Calculated properties

Q: What does evGW@r2SCAN give for GaAl2As2Sb (space group I-4m2) (+0.75% [100] uniaxial strain)?
A: The calculated VBM–CBM gap is 1.9 eV.

Task: estimate the r2SCAN+rVV10 result for ordered InP0.5Sb0.5 (space group I-42d).
Answer: calculated VBM–CBM gap 0.4 eV

Task: estimate the r²SCAN result for Na2HgS2 (space group I4/mmm).
Answer: calculated VBM–CBM gap 1.9 eV

Q: What does PBEsol give for Al6As5Sb (space group P3m1) (biaxially strained by +1.5% in the (0001) plane)?
A: The calculated VBM–CBM gap is 0.6 eV.